Simulation summary

Compound	Method	Δ_rS(298 K, 1 bar) [J/(mol K)]	ZPE contribution to the enthalpy of reaction [kJ/mol]
gas-phase ligand exchange MoCp2Cl2 + Al(CH3)3 → Mo(CH3)Cp2Cl + Al(CH3)2Cl	ωB97X-D3(BJ)	-11.1	6.5